## NiMgK2F6 in P4/mmm
PBE+U results
net moment: 0.0 μB/atom

## ordered Sc0.5In0.5N in R-3m
LAK results
energy of formation: -1.0 eV/atom